Simulation summary

We ran AM05 on CdPd2Ag (space group Fm-3m, no. 225) and found that its E_form is -0.27 eV atom⁻¹.